We ran r2SCAN+rVV10 on monoclinic ZrO₂ (P21/c) alloyed with Sn at 6.25% of the metal sites (+2% biaxial strain relative to the polar phase's (001) plane, lowest-energy orientation for this phase, one Zr₃₀Sn₂O₆₄ SQS cell) and found that its monoclinic β angle is 99.2 deg, its cell volume normalized per cation site is 35.27 Å³ and its mean of the two in-plane normal stresses (positive in tension) is 0.1 GPa.